Crystal  Space group  Functional  Result
LaCu2Sb2O4S2  I4/mmm  r2SCAN+rVV10  Cu NQCC (absolute value) 17.5 MHz; highest Cu NQR frequency 8.77 MHz; V_zz(Sb) -16.3 ×10²¹ V/m²; electric field gradient asymmetry η at the antimony nucleus 0.00; Sb NQCC (absolute value) 214 MHz; highest Sb NQR frequency 64.1 MHz
K3RhCl6  P2_1/c  r2SCAN+rVV10  stiffness coefficient c46 -2.0 GPa